Computed values

Crystal  System  Functional  Remark  Result
reaction Ru(EtCp)(dmpd)* → Ru(cyclo[C(CH2CH3)CCHCHCH])(dmpd)* + H* on Ru(10-15) precovered with 1.2 (EtCp) per nm²  1.69 nm² cell, dmpd: 2,4-dimethylpentadienyl  r²SCAN+rVV10//rev-vdW-DF2  the same calculation in rev-vdW-DF2 missed its lab check on clean surfaces' barriers  activation energy from the adsorbed reactant 1.15 eV; Ea,app (from the gas-phase reactant) -3.12 eV
hydroxylated α-Al2O3(0001) (15.3 bridging OH/nm²)  C atom (in a molecule with no bond to the surface; bonded to H and 2 N; C-N 1.33 to 1.34 Å) of intact adsorbed 1,2,4-triazole, coverage 0.73 per nm²  HSE06 ΔSCF on r²SCAN+rVV10 geometries  -  C 1s core ionization energy (relative to the vacuum level of the surface with no adsorbate, calibrated using one experimental peak) 291.37 eV
reaction Mo((CH3)3CN)2(N(CH3)2)2* → Mo(CH3C(CH2)(CH3)N)((CH3)3CN)(N(CH3)2)2* + H* on Si-terminated tetragonal MoSi2(112) precovered with 19.4 Mo per nm²  1.65 nm² cell  RPBE//rev-vdW-DF2  -  Ea,app (from the gas-phase reactant) -1.13 eV
reaction Al(EtCp)(CH3)* → Al(CH3)* + (EtCp)* on Al-terminated Ni2Al3(10-11)  -  harmonic transition-state theory on optB88-vdW//rev-vdW-DF2  the same calculation in rev-vdW-DF2 missed its lab check on barriers; an adsorbate's ring lies on the surface, and has nearly left its metal  log10(k1/s⁻¹), forward step, T = 200 °C 11.7; log10(k1/s⁻¹), forward step, T = 300 °C 11.9; log10(k1/s⁻¹), forward step, T = 400 °C 12.0